First-principles data

| crystal | symmetry | case | theory | mean density of states in a window of roughly ±0.4 eV centred on E_F [states/eV per atom] |
|---|---|---|---|---|
| Mo3B2 | P4/mbm, tetragonal | Cu-for-Mo substitution (12-fold site), 1 in 18 | r²SCAN | 0.454 |